At the r2SCAN+D3(BJ) level, Ga₇AlTe₃Se₅ [No. 156] ((0001) plane strained biaxially by +0.75%) shows a lattice parameter a of 3.906 angstrom, a ρ_calc of 4.972 g cm⁻³, a mean nearest-neighbour distance of 2.492 angstrom, a minimum first-shell distance around Te of 2.616 angstrom, a largest Te–ligand distance in the first coordination shell of 2.619 angstrom and a strain along the (0001) plane normal of -0.393 %.
According to PET-OMat-S (machine-learned potential), TaRhCoZn [F-43m] has a minimum optical phonon frequency ω_min at the Γ point (imaginary modes negative) of 157.9 cm-1.
According to vdW-DF-C09, Rh₄NiAl₅ [No. 123] has a theoretical E_gap of 0.00 eV.
According to DFT-LDA, In4NPSb2 [R3m] (+3% biaxial strain in the (0001) plane) has a V/N of 27.6 Å3/atom.
According to r²SCAN, Ca₂Ni₄AgBi₃ [No. 115] has a formation energy from the elements of -0.22 eV/atom.
According to HSE06+D3, HfS2Br2 [C2/m] (+4.5% biaxial strain in the (001) plane) has a theoretical E_gap of 2.50 eV.
According to optB88-vdW+SOC, Co₈Fe₄SnSi₃ [No. 221] has a net magnetization of 1.28 Bohr magnetons per atom.
According to GGA-PBEsol, Ru₅Al₃ [No. 65] has a formation energy from the elements of -0.35 eV/atom.